formula	system	functional	remark	result
monoclinic HfO2(001) on amorphous SiO2	Hf atom (bonded to 6 O at 1.91 to 2.19 Å; 1.7 Å into the monoclinic HfO2 from the interface) in a stack	r2SCAN ΔSCF on HSE06 geometries	atoms' shifts narrowly missed their lab check; one small model of the interface; the frozen core made Hf's shifts 21% too large in test molecules	Hf 4f photoemission peak shift on the binding-energy scale, measured from the mean position inside the monoclinic-phase HfO2 -0.33 eV
MIM structure with a monoclinic HfO2(010) dielectric and TiN(001) electrodes	Hf atom (bonded to 1 H at 1.95 Å, 5 O at 2.01 to 2.50 Å and 1 N at 2.52 Å; bonded to the added H; 2.6 Å into the monoclinic HfO2(010) from the electrode's outer plane) at H on O's site (1.8 Å into the monoclinic HfO2(010) from the electrode's outer plane) in a stack	PBEsol ΔSCF on r2SCAN geometries	atoms' shifts narrowly missed their lab check; one small model of the interface; the stack has a lower, rebuilt form; without the defect, a final state screened by an electron from the metal, up to 1 eV under the poorly screened one; a final state screened by an electron from the metal, up to 1 eV under the poorly screened one; the frozen core made Hf's shifts 21% too large in test molecules	XPS binding-energy shift of Hf 4f from the same atom's defect-free value 0.39 eV; ΔE_B^initial(Hf 4f) vs. the same atom without the defect 0.68 eV; final-state relaxation contribution to the Hf 4f BE shift vs. the same atom with no defect -0.29 eV